First-principles data

Formula, Symmetry, Functional, V/N [Å³ per atom]
HfZrSi₂O₈, I4̄, SevenNet-0+D3(BJ) (machine-learned potential), 9.8